With DD-PBE0 on HSE06 geometries, we obtain for B on Ga's site next to Ga on As's site in zinc-blende GaAs (F-43m) (charge -1, spin 1/2, about Cs symmetry, nucleus: Ga with 4 As at 2.46 to 2.47 Å, 6.21 Å from the atom with the most spin, mean of 2 alike) a net spin on the atom (in its Voronoi cell) of 0.023 electrons.
With r²SCAN on HSE06 geometries, we obtain for Sr on the Hf site complexed with an O vacancy defect in polar orthorhombic HfO2 (Pca21, no. 29) (charge +1, spin 1/2, on the O site with 3 Hf at a mean 2.10 Å, about C1 symmetry, nucleus: Hf with 8 O at 2.05 to 2.81 Å, 2.81 Å from the atom with the most spin) (remark: this charge is never the stable one; the electron may be partly the host's own) a net spin on the atom (in its Voronoi cell) of -0.007 electrons.
Calculations on a Rh interstitial defect in 4H-SiC (P63mc, no. 186) (4H polytype, charge +2, spin 1/2, about Cs symmetry, nucleus: Rh with 6 C at 2.16 to 2.32 Å and 5 Si at 2.16 to 2.63 Å, part of the defect and with the most spin) with r²SCAN on HSE06 geometries yield a net spin on the atom (in its Voronoi cell) of 0.505 electrons.
With PBEsol on HSE06 geometries, we obtain for S at a substitutional site complexed with a F interstitial defect in c-Si (charge 0, spin 1/2, about Cs symmetry, nucleus: Si with 4 Si at 2.36 to 2.37 Å, 5.88 Å from the atom with the most spin, mean of 2 alike) (remark: probably depends on the cell's size; sensitive to the k-mesh) a net spin on the atom (in its Voronoi cell) of 0.006 electrons.
Calculations on Hf on the Zr site complexed with a native O interstitial in monoclinic ZrO2 (charge -1, spin 1/2, about C1 symmetry, nucleus: Hf with 7 O at 2.05 to 2.26 Å, part of the defect, 3.23 Å from the atom with the most spin) with DD-PBE0 on HSE06 geometries (remark: this charge is never the stable one) yield a net spin on the atom (in its Voronoi cell) of -0.005 electrons.
With PBEsol on HSE06 geometries, we obtain for Fe on the La site in hexagonal La2O3 (charge +1, spin 3, about Cs symmetry, nucleus: La with 7 O at 2.33 to 2.71 Å, 3.38 Å from the atom with the most spin) (remark: not a gapped ground state in this method) a net spin on the atom (in its Voronoi cell) of 0.005 electrons.
Calculations on Fe on the Ga site complexed with a native N interstitial in wurtzite GaN (charge +2, spin 2, about C1 symmetry, nucleus: Ga with 4 N at 1.94 to 1.97 Å, 3.26 Å from the atom with the most spin) with r²SCAN on HSE06 geometries (remark: may be spin-contaminated) yield a net spin on the atom (in its Voronoi cell) of 0.011 electrons.
Calculations on O on the P site complexed with Si on the Ga site in cubic GaP (charge +1, spin 1/2, about Cs symmetry, nucleus: Si with 1 O at 1.64 Å and 3 P at 2.27 to 2.34 Å, part of the defect, 3.9 Å from the atom with the most spin) with r²SCAN on HSE06 geometries (remark: this charge is never the stable one) yield a net spin on the atom (in its Voronoi cell) of 0.021 electrons.
With HSE06, we obtain for Hf on the Si site complexed with Sn on the Si site in alpha-quartz SiO2 (P3221, no. 154) (charge -1, spin 1/2, about C1 symmetry, nucleus: Hf with 4 O at 1.87 to 1.94 Å, part of the defect, 3.49 Å from the atom with the most spin) (remark: a lower, rearranged state exists) a net spin on the atom (in its Voronoi cell) of 0.002 electrons and a net d spin on the atom (in its PAW sphere) of 0.001 electrons.
With DD-PBE0 on HSE06 geometries, we obtain for Ni on the Ti site in antiferrodistortive TiSrO3 (charge -1, spin 1/2, about C1 symmetry, nucleus: Ti with 6 O at 1.84 to 2.04 Å, 3.88 Å from the atom with the most spin, mean of 2 alike) (remark: some of the distortion may be the host's own) a net spin on the atom (in its Voronoi cell) of 0.017 electrons.
Calculations on Co on the Ti site in anatase TiO2 (charge +1, spin 1, about Cs symmetry, nucleus: Ti with 6 O at 1.93 to 1.97 Å, 3.72 Å from the atom with the most spin) with HSE06 (remark: a lower, rearranged state exists) yield a net spin on the atom (in its Voronoi cell) of 0.003 electrons, a net p spin on the atom (in its PAW sphere) of 0.001 electrons and a net d spin on the atom (in its PAW sphere) of 0.002 electrons.
With HSE06, we obtain for N on O's site next to N on O's site in rutile SnO2 (P42/mnm) (charge +2, spin 1, about C1 symmetry, nucleus: Sn with 4 O at 1.94 to 2.08 Å and 2 N at 2.12 to 2.41 Å, 2.12 Å from the atom with the most spin) a net spin on the atom (in its Voronoi cell) of 0.027 electrons, a net s spin on the atom (in its PAW sphere) of 0.005 electrons, a net p spin on the atom (in its PAW sphere) of 0.007 electrons, a net d spin on the atom (in its PAW sphere) of 0.025 electrons and a net f spin on the atom (in its PAW sphere) of 0.007 electrons.